First-principles data

Bi2S3 (bismuth sulfide) (R-3c), +0.8% uniaxial strain along [0001]; PBEsol; elastic strain energy 0.143 meV/atom; uniaxial normal stress (compression negative) 0.214 GPa
hexagonal B2Nb; r2SCAN; heat of formation -0.8 eV/atom; vs experiment: formation enthalpy -251.2 kJ/mol, or -0.8678 eV/atom (298 K)
NaAgSe (sodium silver selenide) (Cmme); PBEsol; theoretical direct gap Eg,dir 2.270 eV
HfCo2Al (I4/mmm); HSE06; electronic DOS in a window of about ±0.4 eV centered on the Fermi energy 0.511 states/eV per atom; spin polarisation in the vicinity of the Fermi level -27.02 %; maximum local spin moment 1.681 μB
Al2CO (P-4m2), +4.5% biaxial strain in the (001) plane; PBEsol; mean atomic volume 11 A^3/atom
211 MAX phase AlCV2; HSE06 (remark: without LO-TO splitting); highest Γ-point phonon frequency 713 1/cm
As3SSc4 (Cmmm), -1% biaxial strain in the (001) plane; PBEsol; lowest optical-branch frequency at the BZ center (negative for an imaginary mode) 114.2 1/cm
Cu2GeSnY2 (P3m1); r2SCAN; electronic DOS in a window of about ±0.2 eV centered on the Fermi energy 0.145 states/eV per atom; Drude ħω_p (ab-plane component) 2.144 eV; ρ × λ (directional average) 76.80 10⁻¹⁶ Ω m²; ab-plane ρ × λ 60.41 10⁻¹⁶ Ω m²
Y2Hf2O7 (C2/m); PBEsol (remark: without LO-TO splitting); highest Γ-point phonon frequency 859 1/cm
4H-SZn, +1% uniaxial strain along [0001], other dimensions held; HSE06; theoretical direct gap Eg,dir 3.224 eV; elastic strain energy 1.451 meV/atom; uniaxial normal stress (compression negative) 1.033 GPa; vs experiment: unstrained SZn (4H, P63mc): band gap 3.85 eV
TaVSi2 (tantalum vanadium silicide) (P2/m); WC; electronic DOS in a window of about ±0.2 eV centered on the Fermi energy 0.627 states/eV per atom; average vF 4.929 10⁵ m/s
Ti-V compound TiV3 (P4/mmm); r2SCAN; electronic DOS in a window of about ±0.2 eV centered on the Fermi energy 1.901 states/eV per atom; average vF 3.203 10⁵ m/s; Drude ħω_p (rms average over x, y and z) 7.279 eV; Drude ħω_p (ab-plane component) 7.202 eV; Drude plasma energy ħω_p along the c axis 7.431 eV; ρ × λ (directional average) 3.795 10⁻¹⁶ Ω m²
MgSSe2TeZn3 (Cm); PBEsol; mean atomic volume 24 A^3/atom
NbN (R3m); r2SCAN-L; electronic DOS in a window of about ±0.2 eV centered on the Fermi energy 0.442 states/eV per atom; average vF 3.260 10⁵ m/s
Ga3AlN4 (gallium aluminum nitride) (I-42m), +1.2% biaxial strain in the (001) plane; PBEsol; mean atomic volume 11 A^3/atom
Mn4Rh4BiSb3 (P-43m); HSE06; electronic DOS in a window of about ±0.4 eV centered on the Fermi energy 0.507 states/eV per atom; spin polarisation in the vicinity of the Fermi level -1.94 %; maximum local spin moment 4.362 μB
Zr-Mg-Al compound Zr2MgAl (Pmmm), on the lattice of Zr2ZnAl; PBEsol; electron-phonon coupling strength λ 0.451; electron mean free path λ (300 K) 4.952 nm
MgZn2O3 (P3m1), +2% biaxial strain in the (0001) plane; r2SCAN; elastic strain energy 7.388 meV/atom; mean biaxial stress (tension positive) 5.118 GPa
Sr3InO (Pm-3m), -1% biaxial strain in the (001) plane; SevenNet-l3i5 (machine-learned potential) (remark: without LO-TO splitting); highest Γ-point phonon frequency 242 1/cm
GaAl2P3 (gallium aluminum phosphide) (P3m1), at 2 GPa; HSEsol; theoretical band gap 2.1 eV
Ca2MnN2 (calcium manganese nitride) (C2/m); B1WC; theoretical direct gap Eg,dir 1.151 eV; maximum local spin moment 2.495 μB
MoAl3 (P63/mmc); HSE06 (remark: without LO-TO splitting); highest Γ-point phonon frequency 389 1/cm
Ti-Nb-Au compound TiNbAu (P4/nmm); r2SCAN; lowest optical-branch frequency at the BZ center (negative for an imaginary mode) 83.48 1/cm
Ba-Ni-Cu compound BaNi2Cu3 (P6/mmm); r2SCAN; heat of formation 0.1 eV/atom